## InMgLi2 [Fm-3m, cubic], (110) slab, film thickness 14.1 Å
rMS-RPBEl results
average DOS within approximately ±0.2 eV of the Fermi level: 0.400 states/eV per atom

## SnSi2N4 [Pm], Ga substituting for Si (site 3 of 4), 1 in 8
GGA-PBEsol results
remark: doubtful: the moment doesn't fit the electron count, so bands are partly filled on this k-mesh
total spin moment per cell: 0.642 μB
maximum local spin moment: 0.079 μB

## MnAl [Pm-3m]
BEEF-vdW results
average DOS within approximately ±0.4 eV of the Fermi level: 1.006 states/eV per atom
spin polarization near E_F: -32.78 %
maximum local spin moment: 2.545 μB
experiment: MnAl (τ, P4/mmm): ordered moment = 1.94 μB (for Mn)

## RbSbTe2 [R3m]
HISS results
theoretical lowest direct band-gap energy E_dir: 1.865 eV
m_h* (harmonic average over directions): 0.859 m_e

## In2Au4ScLa [R-3m, rhombohedral], Cd replacing Au (Cd_Au) (14-fold site), 1-in-16 replacement
mBEEF results
average DOS within approximately ±0.4 eV of the Fermi level: 0.423 states/eV per atom

## MgCd7O8 [P3m1], Cu substituting for Cd (site 2 of 3), 1 in 21
GGA-PBEsol results
remark: doubtful: the moment doesn't fit the electron count, so bands are partly filled on this k-mesh
total spin moment per cell: 1.25 μB
maximum local spin moment: 0.650 μB

## FeCo5Ga4 [P4/mmm]
HSE results
average DOS within approximately ±0.2 eV of the Fermi level: 0.299 states/eV per atom
spin polarization near E_F: -3.19 %
maximum local spin moment: 3.245 μB

## AlPt2Co [I4/mmm, tetragonal], In replacing Al (In_Al), 1-in-8 replacement
GGA-PBEsol results
lattice constant a: 3.887 angstrom
unit cell dimension c: 7.255 angstrom
average bond length at the dopant site (12 nearest neighbors): 2.740 angstrom
atomic volume change ΔΩ/Ω_0: 1.462 %